the aqueous cleavage of the Ga-O bond of Ga(OH)F(H2O)-OGa(OH)2(H2O) (a cluster model of Ga2O3) by HF with H3O⁺ (3 further explicit waters, etchant at 1 mol/L, its parts already together, a path on which the metal first binds the new group) was studied in ωB97M-V/C-PCM//B3LYP-D4 (remark: this method missed its lab check; includes the metal's uptake of water; the metal may hold too few waters; forms with a further bridge, which can be much lower, were left out), where its Gibbs energy of the reactant complex relative to the separated reactants (25 °C) equals -61.7 kJ/mol, its Gibbs energy of the first transition state relative to the separated reactants (Ga-F forms, 25 °C) equals -57.3 kJ/mol, its Gibbs energy of the first intermediate relative to the separated reactants (with the bond whole and a new group other than water on the metal, 25 °C) equals -92.6 kJ/mol, its Gibbs energy of the second transition state relative to the separated reactants (H transfer, 25 °C) equals -49.7 kJ/mol, its Gibbs energy of the second intermediate relative to the separated reactants (with the bond whole and a new group other than water on the metal, 25 °C) equals -41.6 kJ/mol and its Gibbs energy of the third transition state relative to the separated reactants (Ga-O breaks, 25 °C) equals -44.9 kJ/mol.
Within r2SCAN+rVV10, an isolated Ti adatom on Mo(110) under 1.5% biaxial tensile strain is found to have a distance to the nearest Mo atom (at its lowest site) of 2.52 Å, a height above the clean surface's outermost atom (at its lowest site) of 1.94 Å, a Bader charge (at its lowest site) of 0.74 e and a magnitude of its Hirshfeld spin moment (at its lowest site) of 1.16 μB.
the reaction Cu(P(CH3)3)Cp(g) + 17/2 H2O2(g) → Cu(s) + P(CH3)3(g) + CO2(g) + 4 CO(g) + 11 H2O(g) was studied in rev-vdW-DF2 (remark: this method missed its lab check, putting depositions too far uphill), where its electronic reaction energy equals -22.61 eV, its reaction free energy with each gas at 1 bar (200 °C) equals -28.18 eV, its reaction free energy with each gas at 1 bar (300 °C) equals -29.25 eV and its reaction free energy with each gas at 1 bar (400 °C) equals -30.30 eV.
A surface As atom (bonded to 2 Ga, and to O of the adsorbate; 1.2 Å above the adsorbate-free surface's top heavy atom) beside intact adsorbed O2 on bare GaAs(110) surface (θ = 0.74 nm⁻²) was studied in r2SCAN ΔSCF on r2SCAN+rVV10 geometries (remark: its lab check passed, but had no case like this; its calibration, in a metal, may not carry over; a bond of the surface opens), where its core-level As 3d5/2 binding energy (from the vacuum level of the adsorbate-free surface, calibrated to one measured line) equals 46.47 eV.
Within ωB97X-D3(BJ), the gas-phase protolysis NbF2I3 + HI → NbFI4 + HF is found to have a Nb-F distance (reacting bond in the first reactant) of 1.86 Å, a Nb-F Mayer bond order (reacting bond in the first reactant) of 1.00, a Hirshfeld charge on the Nb in the first reactant of 0.66 e, a H-I distance (reacting bond in the second reactant) of 1.61 Å and a H-I Mayer bond order (reacting bond in the second reactant) of 0.99.
Within HSE06 on r2SCAN geometries, a Ga atom (bonded to 5 O at 1.90 to 2.03 Å) in a-InGaZnO (In:Ga:Zn = 1:2:1) (quenched, defect-free, sample ID 8) (remark: such values missed their lab check; a learned potential made the glass) is found to have a quadrupole coupling C_Q of ⁷¹Ga of 5.8 MHz.
Hf(NMe2)4 adsorbed on bare zinc-blende ZnS(110) (molecular adsorbate, areal density 0.82 nm⁻²) was studied in r2SCAN+rVV10, where its shortest bond from adsorbate Hf to surface S equals 2.74 Å, its shortest bond from adsorbate N to surface Zn equals 2.07 Å, its largest change in Hf-N bond length on adsorption equals 0.139 Å and its largest change in C-N bond length on adsorption equals 0.025 Å.
Within LAK on r2SCAN geometries, an O atom (bonded to 1 In and 2 Ga; 3.54 Å from the defect) at interstitial H (charge -1; as H on metal; nearest metals Ga at 1.6 Å, Ga at 2.1 Å, In at 3.1 Å, Ga at 3.3 Å and Ga at 3.4 Å) in a-InGaZnO (In:Ga:Zn = 1:4:1) (remark: such values missed their lab check; a learned potential made the glass; usually not the lowest form at this charge; includes a lasting rearrangement of the glass) is found to have a quadrupole coupling C_Q of ¹⁷O of 3.54 MHz.
the gas-phase dissociative ionization e⁻ + AlCl2(SMe) → AlCl2 + SMe⁺ (rearranged) + 2 e⁻ was studied in CCSD(T)//ωB97X-D3(BJ) (remark: not checked against measurements), where its thermochemical threshold energy at 0 K equals 11.69 eV.
Hf0.5Zr0.5O2:Er (Pca2₁, 6.25% cation-site substitution, 1.56% of O sites vacant for charge balance) (Hf15Zr15Er2O63 SQS supercell, one configuration, matched to the polar phase's (111) plane at 0% biaxial strain, own lowest-energy orientation) was studied in HSE06 on r2SCAN+rVV10 geometries (remark: not checked against measurements; 4f levels left out), where its highest filled level relative to the polar Pca21 film's (aligned at the anions) equals 0.00 eV and its lowest empty level relative to the polar Pca21 film's (aligned at the anions) equals 0.00 eV.
Within ωB97M-V//ωB97X-D3(BJ), the gas-phase protolysis Pt(MeCp)(CH3)Cl2 + HCl → Pt(MeCp)Cl3 + CH4 (remark: this method missed its lab check on activation energies) is found to have a transition-state enthalpy at 298 K (relative to the separated reactants, singlet path, step 2 of 2) of 158.2 kJ/mol.
Al diffusion along the Σ13 (31-40)[0001] symmetric tilt grain boundary in hcp Ru was studied in RPBE (remark: the same calculation in r2SCAN missed its lab check), where its activation energy including any defect formation (along [0001]) equals 2.60 eV, its activation energy including any defect formation (along [5-720]) equals 2.69 eV, its activation energy in the easiest direction minus the bulk's equals -1.83 eV and its activation energy in the easiest direction minus the bulk's, plus the segregation energy equals -2.52 eV.